Computed values

With DFT (r2SCAN), we obtain for cubic InCuIrNb (space group No. 216) a closest Ir–In contact distance of 2.75 Å, a closest Nb–Cu contact distance of 2.75 Å and a closest Nb–Ir contact distance of 2.75 Å.
Calculations on K5Pb2F13 (space group C2/m) with DFT (r2SCAN) yield a non-SOC r2SCAN band gap of 3.53 eV.
Calculations on cubic AuNi4Ho (space group No. 216) with DFT (r2SCAN) yield a mean Ni spin moment together with the spin it induces in its surroundings of 0.34 Bohr magnetons.
Calculations on Cs2Ga2Sb2O7 (space group P-3m1) with DFT (r2SCAN) yield an effective mass of holes in the a–b plane of 14 mₑ and an effective hole mass along the crystallographic c axis of 21 mₑ.
With r²SCAN+rVV10, we obtain for C8H16MnN6O8 (space group P21/c) an absolute difference between majority- and minority-spin VBM energies of 0.88 eV and an E_CBM(opposite spin) − E_CBM of 0.33 eV.
Calculations on La3NiAl3Ge2 (space group P-62m) with DFT (r2SCAN) yield an enthalpy of formation of -0.71 eV per atom.
With DFT (r2SCAN), we obtain for tetragonal VNb2Si2 (space group No. 127) a net spin moment of 0.19 Bohr magnetons per atom.
Calculations on orthorhombic CoGdGe (space group No. 62) with DFT (r2SCAN) yield a maximum spin moment within an atomic sphere of 7.12 Bohr magnetons and a stabilization energy of the best altermagnetic state over the best competing magnetic state of -14 meV per magnetic atom.